Simulation summary

triclinic Nb₂₀GdLaLi₂O₃₂ (No. 1) by DFT (r2SCAN) → shear modulus 61 GPa, Young's modulus 159 GPa
cubic Ni₂MoTa₃N (No. 227) by DFT (r2SCAN) → shear modulus 134 GPa, Young's modulus 345 GPa
trigonal YSr₂S₃ (No. 164) by r2SCAN+rVV10 → shear modulus 45 GPa, Young's modulus 110 GPa
rhombohedral ScLiS₂ (No. 166) by r2SCAN+rVV10 → shear modulus 42 GPa, Young's modulus 102 GPa